First-principles data

r2SCAN predicts that a neutral Pt-on-W antisite defect in W2RuPt [I4/mmm] (32-atom cell, from the pure elements) has a defect formation enthalpy ΔHf of 0.13 eV. r2SCAN gives a neutral Sr vacancy in SrIn2N2 [P6_3/mmc] (40-atom cell) an average outward movement of the atoms coordinating the defect site of 0.119 angstrom and a maximum host-atom displacement Δr_max of 0.128 angstrom.